Simulation summary

formula  space group  case  functional  result
TiSiO4  #65  uniaxial [100] strain of -2.25%, laterally clamped  GGA-PBE  energy difference ΔE with respect to the unstrained lattice 8.120 meV/atom; uniaxial stress (tension positive) -12.14 GPa
Hf2MoN3  P-3m1  +2.4% biaxial strain in the (0001) plane  GGA-PBE  density of states within about 0.2 eV of the Fermi energy 0.514 states/eV per atom; mean in-plane stress σ_∥ (positive = tensile) 6.935 GPa
Hg6SeS2Te3  #157  -  SevenNet-0 (machine-learned potential)  K_0 36 GPa
Ba2LaTaO6  #148  -  DFT-LDA  minimum optical phonon frequency ω_min at the Γ point (imaginary modes negative) 35.31 cm-1
KYSn2O6  #123  -  r2SCAN meta-GGA  V/N 13.0 A^3/atom
HgPbSe2  P4/mmm  on the lattice of HgPbS2  PET-MAD-S 1.6 (machine-learned potential)  minimum optical phonon frequency ω_min at the Γ point (imaginary modes negative) 27.46 cm-1
Cd6TeS3Se2  #8  biaxially strained by +1% in the (001) plane  GGA-PBE  V/N 29.1 A^3/atom
Na4Mg2CS2  P4/mmm  -  PET-OMat-S (machine-learned potential)  minimum optical phonon frequency ω_min at the Γ point (imaginary modes negative) 79.91 cm-1
HfTi3O8  Immm  +2.25% biaxial strain in the (001) plane  DFT-LDA  calculated smallest valence-to-conduction band gap at the same k-point 1.999 eV
GaAlBP3  #20  under +4.5% shear between [010] and [001]  GGA-PBE  calculated smallest valence-to-conduction band gap at the same k-point 1.269 eV
Pb2TiRuO6  I4/m  -  SevenNet-l3i5 (machine-learned potential)  V/N 12.6 A^3/atom
LaCo2C2  #139  -  SevenNet-l3i5 (machine-learned potential)  V/N 12.5 A^3/atom